DFT results

We ran DFT-HSE06 on substitutional Be on the Ge site (Be_Ge) in quartz-type GeO2 (with the pure elements as reservoirs) (remark: not converged with the cell's size; not checked against measurements) and found that its E_form at the VBM (q = +4) is -1.75 eV, its E_form at the VBM (q = +3) is -1.66 eV and its E_form at the VBM (q = +2) is -0.90 eV.